First-principles data

| Compound | Symmetry | System | Functional | Remark | Result |
|---|---|---|---|---|---|
| wurtzite AlN | P63mc | sulfur–zirconium complex (S_N–Zr_Al), charge 0, spin 1, about C3v symmetry, nucleus: Al with 4 N at 1.83 to 1.91 Å, 3.2 Å from the atom with the most spin, mean of 6 alike | HSE06 | the isotropic part lacks core polarization | smallest-magnitude principal component of A(²⁷Al) 2.24 MHz; intermediate-magnitude principal value of the ²⁷Al hyperfine tensor 3.45 MHz; aluminum-27 A-tensor principal value with the largest magnitude 4.27 MHz |
| otherwise clean InP(110) | - | reaction Ga(C2H5)2* → GaC2H5* + H* + C2H4(g) (β-hydride elimination; the group's β H atom goes to a surface In atom that is bonded to its site) at two bonded surface atoms (In-H and P-Ga(C2H5)2), 1.47 nm² cell | r2SCAN+rVV10 | - | Bader partial charge of the reacting indium atom at the transition state 0.96 e; Bader partial charge of the reacting gallium atom at the transition state 1.10 e; Bader partial charge of the reacting hydrogen atom at the transition state -0.32 e |
| HfZrO4 | Pc | substitutional iron impurity at the hafnium site (Fe_Hf), N↑ − N↓ equivalent to 4 μB at q = +2 and 5 μB at q = +1, higher-lying local minimum at q = +1 | r²SCAN | the same atoms are lower as another defect; a lower electronic state was found; such values missed their lab check | effective vibrational quantum ħΩ at charge +2 along the generalized coordinate Q between charge states +2 and +1 31 meV; reorganization energy in charge state +1, from the optimized geometry of charge state +2 1.17 eV; Huang-Rhys parameter for charge state +1, from the relaxed geometry of charge state +2 35; effective vibrational quantum ħΩ at charge +1 along the generalized coordinate Q between charge states +2 and +1 28 meV; PL FWHM (0 K, electron capture, initial charge +2) 0.52 eV |
| wet-etch step in which H3PO4 in water breaks the Zr-O bond of the ZrO2 cluster model Zr(OH)3-OZr(OH)3 | - | without additional explicit water molecules, etchant 1 mol L⁻¹, route in which the metal binds the incoming group first | ωB97M-V/SMD//B3LYP-D4 | this method missed its lab check; includes the metal's uptake of water; the metal may hold too few waters; forms with a further bridge, which can be much lower, were left out | ΔE(INT3) from separated reactants, intact bond and new non-H2O group on the metal -120.3 kJ mol⁻¹; electronic energy of the fourth transition state relative to the separated reactants (Zr-O forms) -109.0 kJ/mol; electronic energy of the fourth intermediate relative to the separated reactants (with the bond whole and a new group other than water on the metal) -149.1 kJ/mol; electronic energy change from the separated reactants to the fifth transition state (zirconium–oxygen bond cleavage) -106.8 kJ mol⁻¹; E_elec(PC) rel. to isolated reactants -107.2 kJ mol⁻¹ |
| amorphous mixed oxide of indium, gallium and zinc in the atomic proportions 2:1:3 | - | O atom (neighbours Ga at 1.90 Å (which has 4 O), Zn at 2.00 Å (4 O), Zn at 2.08 Å (4 O), In at 2.45 Å (6 O), Zn at 2.50 Å (5 O)), melt-quench model no. 4, without defects, 1 eV smearing, energy calibration from the experimental ZnO peak position | r2SCAN with a full core hole | not checked against measurements; a learned potential made the glass | O K-edge XANES peak height (absolute cross section, peak 1 of 2) 1.43 Mb; oxygen K-edge photoabsorption cross section at peak 2 of 2 0.91 Mb |
| silver-containing [1-10] symmetric tilt boundary Σ11(113) in bcc molybdenum | - | substitutional (Mo replaced), solute loading 1.01 atoms per nm² | PBEsol + Landauer transport | the same calculation in r2SCAN missed its lab check on pure metals' clean boundaries; may not be converged | solute-induced increase in specific grain boundary resistance 0.026 fΩ m²; resistance-area product 0.843 fΩ m²; R̄ 51.5 %; Landauer–Büttiker conductance per unit area 0.6111 ×10¹⁵ S/m² |
| a single Ir adatom at a close-packed step of Ag(100) | - | - | transition-state theory on r2SCAN+rVV10 | this method missed its lab check on barriers; the adatom is metastable, as it's lower once it enters or rearranges the surface | hop frequency per pathway on the terrace at 25 °C 1.1e-05 s⁻¹; hop frequency per pathway on the terrace at 100 °C 0.037 s⁻¹; hop frequency per pathway on the terrace at 250 °C 370 s⁻¹; hop frequency per pathway on the terrace at 400 °C 62000 s⁻¹ |
| gaseous WOBr4 | - | name: tetrabromooxotungsten | G0W0@ωB97X-D3(BJ)//ωB97X-D3(BJ) | not checked against measurements | binding energy of occupied level 1 counted down from the HOMO, degenerate levels counted once 9.9 eV; binding energy of occupied level 2 counted down from the HOMO, degenerate levels counted once 10.7 eV; binding energy of occupied level 3 counted down from the HOMO, degenerate levels counted once 11.2 eV; binding energy of occupied level 4 counted down from the HOMO, degenerate levels counted once 12.0 eV; binding energy of occupied level 5 counted down from the HOMO, degenerate levels counted once 12.6 eV; binding energy of occupied level 6 counted down from the HOMO, degenerate levels counted once 13.3 eV |
| MoCo2B4 | Immm | (110) surface orientation, [1-10] transport direction, no grain boundaries, purely diffuse surface scattering | r2SCAN + a Boltzmann size-effect model | not checked against measurements; its bulk resistivity comes from a calculation that missed its lab check | thin-film resistivity at 295 K and 5 nm thickness 24.4 micro-ohm cm; thin-film resistivity at 295 K and 10 nm thickness 17.1 micro-ohm cm; thin-film resistivity at 295 K and 20 nm thickness 13.2 micro-ohm cm |
| zinc blende AlN with Sr on 12.5% of the cation sites and Ti on 12.5% of the cation sites | - | stress-free, one quasi-random Al36Sr6Ti6N48 cell | r2SCAN+rVV10 | the same calculation in HSE06 missed its lab check | calculated electronic band gap (counting any defect levels) 1.6 eV |
| wurtzite BeO alloyed with Zn at 25% of the cation sites | - | relaxed lattice parameters and positions (zero stress), one Be36Zn12O48 SQS, no configurational averaging | HSE06 | not checked against measurements | open-circuit LA velocity along c, v_L^D 9.59 km/s |
| wurtzite GaN | - | scandium–silicon complex (Sc_Ga–Si_Ga), charge +1, C1 symmetry, local vibrational mode: the highest of 7, mainly a stretch of N-Si | PBEsol at r2SCAN's lattice | - | harmonic vibrational frequency 791 1/cm |
| surface reaction Hf(HI)NI_ads → HfNI_ads + HI_ads at the Hf/N-terminated (100) surface of HfN | - | - | optB88-vdW//rev-vdW-DF2 | the same calculation in rev-vdW-DF2 missed its lab check; a lower path, on which other bonds change too, may exist; freeing the products takes more than this barrier; the saddle is mainly another motion than the bond's breaking; a reactant or product has no intact minimum | barrier height from the adsorbed reactant to the transition state 0.29 eV |
| α-AlF3(01-12) with an added AlF3 monomer | - | reaction Al* + 3 F* + NH3(g) → AlF2(NH2)(g) + HF(g) at the added Al atom (originally bonded to 5 F), 1.92 nm² surface cell | RPBE//r2SCAN+rVV10 | r2SCAN+rVV10 missed its lab check on which materials etch | ΔE_overall per atom removed 2.66 eV |
| indium gallium oxide (amorphous, 1 In per 1 Ga) | - | In atom (bonded to 6 O at 2.05 to 2.35 Å), pristine, quenched model 6 | HSE06 on r2SCAN geometries | such values missed their lab check, which had only other elements; a learned potential made the glass | ¹¹⁵In nuclear quadrupole coupling constant (C_Q) 295 MHz |
| reaction Sc(Cp)* → Sc(cyclo[CCHCHCHCH])* + H* on Al/Sc-terminated Al3Sc(111) precovered with 6.9 Sc per nm² | - | surface cell area 1.16 nm² | harmonic transition-state theory on optB88-vdW//rev-vdW-DF2 | the same calculation in rev-vdW-DF2 missed its lab check on clean surfaces' barriers; the program warned about an electronic state | log10 of the forward rate constant in s⁻¹ at 200 °C 10.5; log10 of the forward rate constant in s⁻¹ at 300 °C 10.8; log10 of the forward rate constant in s⁻¹ at 400 °C 11.0; log10 of the site-normalized backward rate constant in s⁻¹ at unit coverages, 300 °C 2.1 |
| initially bare anatase TiO2(001), after adsorbing 5.5 HCl per nm² | - | removal of one surface atom as TiCl4(g), 1.28 nm² cell | r2SCAN+rVV10 | not checked against measurements; a rebuilt layer, which a real surface needn't reach; an upper bound; the starting surface has a lower form | E_removal (easiest site found, any ligands from the surface) 3.59 eV |
| the reactant complex of the gas-phase protolysis In(CH3)3 + CH3CH2OH → In(CH3CH2O)(CH3)2 + CH4 | - | singlet | ωB97X-D3(BJ) | - | S − ΣS(free reactants) at 298 K, 1 bar -160.9 J/(mol K); Hirshfeld fragment charge (first reactant) -0.20 e |
| (101) surface of α-cristobalite SiO2 with 4.9 Q³ silanols/nm² | - | band of the skeletal bend at CH bonded to two C and Mg (the lower in wavenumber of 2 such; 2 modes per cell) at the reacting site after the step O-SiMe3* + MgCp2 → O-Mg(C5H5)* + Si(C5H5)Me3 (earlier: SiMe3(NMe2) binds at O-H and loses NMe2 as HNMe2), cell area 1.6 nm² | r2SCAN+rVV10 | such values missed their lab check in r2SCAN+rVV10; the product may have lower forms | intensity-weighted ⟨ν̃_harm⟩ 648 1/cm; harmonic frequency with H replaced by D 559 1/cm |
| BaF2 | Fm-3m | cubic fluorite, shear plane (111), shear direction [11-2], all other σ_ij = 0 | r²SCAN | this method missed its lab check; in r2SCAN an instability sets in before the peak | τ_ideal/G 0.356 |
| TiSi2 | P6222 | C40 structure, in tension along [0001], other stresses relaxed | r²SCAN | past the first instability in r2SCAN | min. phonon freq. (12.5% tensile strain, small-supercell q-points, excl. Γ acoustic modes, imaginary if < 0) -1.95 THz; min. phonon freq. (15% tensile strain, small-supercell q-points, excl. Γ acoustic modes, imaginary if < 0) -3.76 THz; min. phonon freq. (17.5% tensile strain, small-supercell q-points, excl. Γ acoustic modes, imaginary if < 0) -5.03 THz |
| hydroxylated hexagonal La2O3(0001), with 10.0 OH per nm² | - | band of the Hf-O stretch of O bonded to Hf and three La (mixed with the La-O stretch of O bonded to Hf and three La; one mode per cell) at the reacting site before the step O-HfCl3* + H2O → O-HfCl2(OH)* + HCl (earlier: HfCl4 binds at O-H and loses Cl as HCl), 1.2 nm² cell | PBEsol | not checked against measurements; one of several forms of this termination | infrared band strength per cell for out-of-plane polarisation 58 km/mol |
| gas-phase reaction TaI5 + CH3SH → Ta(CH3S)I4 + HI | - | - | transition-state theory with Eckart tunneling on r2SCAN-D4//ωB97X-D3(BJ) | the same calculation in ωB97M-V missed its lab check on rates | log10(k_∞/cm³ molecule⁻¹ s⁻¹) at 100 °C -16.7; log10(k_∞/cm³ molecule⁻¹ s⁻¹) at 200 °C -16.3; log10(k_∞/cm³ molecule⁻¹ s⁻¹) at 300 °C -16.0; log10(k_∞/cm³ molecule⁻¹ s⁻¹) at 400 °C -15.7 |
| amorphous mixed oxide of indium, gallium and zinc in the atomic proportions 3:2:1 | - | O atom (bonded to 2 In and 2 Ga; 3.71 Å from the defect) at an O vacancy holding one H (charge +1; as H on metal; the missing O was bonded to 1 In, 1 Ga and 1 Zn; nearest metals Ga at 1.7 Å, In at 2.0 Å, Zn at 3.2 Å, Ga at 3.2 Å and In at 3.7 Å) | r²SCAN | not checked against measurements; a learned potential made the glass; includes a lasting rearrangement of the glass; without the cell's charged background, about 0.2 eV higher per unit of positive charge; with the core hole its sign may differ | initial-state chemical shift of the O 1s binding energy from its mean in the defect-free film 0.52 eV; initial-state oxygen 1s core-electron binding energy minus that of the same atom without the defect 0.04 eV |
| wurtzite BeO | P63mc | F on O's site next to interstitial H, charge 0, Cs symmetry, local vibrational mode: the highest of 3, an asymmetric Be-H-Be stretch | r²SCAN | rough, as the stretch pulls hard on its neighbours | harmonic vibrational frequency 2440 1/cm; wavenumber ν̃ in the harmonic approximation for ²H on the defect's H site 1756 1/cm |
| surface reaction SiH2Cl2* → SiHCl2* + H* over CoSi(100) (Co/Si termination) at a Me-amd coverage of 3.2 per nm² | - | 1.56 nm² cell, Me-amd: N,N'-dimethylacetamidinate | harmonic transition-state theory on rev-vdW-DF2 | this method missed its lab check on clean surfaces' barriers; the layer has a lower arrangement that the search missed; any barrier to entering the layer is left out; only an estimate, as no saddle converged | log10 γ (reaction probability per gas-phase collision with the surface, no blocking by the layer, 300 °C) -0.8 |
| hydroxylated (111)-oriented slab of bixbyite In2O3 with 3.4 bridged OH groups per nm² | - | surface O atom (bonded to H and 3 In; 0.9 Å below the adsorbate-free surface's top heavy atom) beside reacted HBr (split into Br (on In) and H (on O)), adsorbate coverage of 0.56 per nm² | r2SCAN+rVV10 | other products may be lower | oxygen–hydrogen bond length 0.97 Å; O-In bond length (min) 2.22 Å; largest bonded O–In distance 2.34 Å |
| solution-phase oxidation by ClO⁻ of the Si–Ge linkage in SiH3–GeH3 (a cluster mimicking SiGe, with water as solvent) | - | oxidation in a single elementary step, 1 molar etchant, 3 more waters included explicitly | ωB97M-V/C-PCM//B3LYP-D4 | this method missed its lab check; the change with temperature is unreliable; only the oxidant's O transfer was searched, and its Cl transfer may be much faster; ωB97M-V's barriers for Ge and SiGe are far above those from measured etch rates | log10 of the pseudo-first-order Eyring rate constant per bond in s⁻¹ at 80 °C and 1 mol/L etchant 2.7 |
| Ga-N bond cleavage in Ga(OH)2(H2O)-NHGa(OH)2(H2O) by (COOH)2(aq), with Ga(OH)2(H2O)-NHGa(OH)2(H2O) as a model cluster for GaN | - | 3 extra explicit H2O, [etchant] = 1 M, incoming ligand coordinates to the metal first | ωB97M-V/C-PCM//B3LYP-D4 | this method missed its lab check; rough, as its top isn't a saddle; the metal has fewer neighbors than in many solids, so may react far more easily than its film; the metal may hold too few waters; ωB97M-V's barriers on metals are below measured ones; forms with a further bridge, which can be much lower, were left out | ΔG‡ at 25 °C (maximum rise in G from the reactants or any prior minimum) 78.0 kJ mol⁻¹; log10 of the pseudo-first-order Eyring rate constant per bond in s⁻¹ at 25 °C and 1 mol/L etchant -0.9 |
| intact Ga-O bond near the interface of amorphous SiO2 on (-201) β-Ga2O3 | - | 0.0 Å into the β-Ga2O3 from interface 1, total charge 0, reaction: Ga-O + HF → Ga-F + H-O | r²SCAN | one path at one site in one model; a route with other bond changes is lower; may include a change elsewhere in the stack; not checked against measurements | energy barrier from the initial state to the transition state 1.10 eV; energy of the transition state relative to the final state 0.99 eV |
| sphalerite-type AlN with Be and Ge occupying 25% and 25% of the cation sublattice, respectively | - | relaxed lattice parameters and positions (zero stress), one Al24Be12Ge12N48 SQS, no configurational averaging | r²SCAN | the same calculation in HSE06 missed its lab check | calculated electronic band gap (counting any defect levels) 3.1 eV |
| 2% biaxially tensile-strained free-standing ML 2H-MoS2 containing one P_S defect | - | - | HSE06 | such values missed their lab check | transition level ε(0/-) measured from the VBM 0.69 eV; transition level ε(0/-) measured down from the CBM 1.06 eV; CTL (0/-1) w.r.t. vacuum -5.59 eV |